Calculated properties

Crystal & Case & Functional & Remark & Quadrupole interaction constant C_Q of the ⁷¹Ga nucleus [MHz] \\
\hline
a-InGaZnO4 & Ga atom (bonded to 4 O; 3.34 Å from the defect) at an O vacancy holding two H (charge 0; as two H on metals; the missing O was bonded to 1 Ga and 2 Zn; nearest metals Zn at 1.5 Å, Zn at 2.7 Å, Zn at 2.8 Å, Zn at 3.5 Å and Ga at 3.5 Å) & HSE06 on r2SCAN geometries & such values missed their lab check; a learned potential made the glass; the structure isn't a minimum in HSE06; includes a lasting rearrangement of the glass & 6.5 \\
amorphous phase of In-Ga-Zn-O with 1:3:2 cation stoichiometry & Ga atom (bonded to 4 O; 3.98 Å from the defect) at an O vacancy holding one H (charge -1; as H on metal; the missing O was bonded to 1 In and 2 Ga; nearest metals Ga at 1.5 Å, Ga at 1.7 Å, In at 2.7 Å, Zn at 3.1 Å and In at 3.5 Å) & LAK on r2SCAN geometries & such values missed their lab check; a learned potential made the glass; metals trap two of the electrons, and in HSE06 such forms are almost never as stable as charge +1 & 9.5 \\
amorphous phase of In-Ga-Zn-O with 1:4:1 cation stoichiometry & Ga atom (bonded to 4 O at 1.85 to 1.89 Å), defect-free, quenched sample 2 & LAK on r2SCAN geometries & such values missed their lab check; a learned potential made the glass & -8.0 \\
amorphous In-Ga-Zn oxide (In:Ga:Zn = 3:1:2) & Ga atom (bonded to 4 O; 3.85 Å from the defect) at an O vacancy holding two H (charge 0; as two H on metals; the missing O was bonded to 2 In, 1 Ga and 1 Zn; nearest metals In at 2.1 Å, In at 2.1 Å, Ga at 2.3 Å, Zn at 2.8 Å and Ga at 3.3 Å) & LAK on r2SCAN geometries & such values missed their lab check; a learned potential made the glass; includes a lasting rearrangement of the glass & -12.8 \\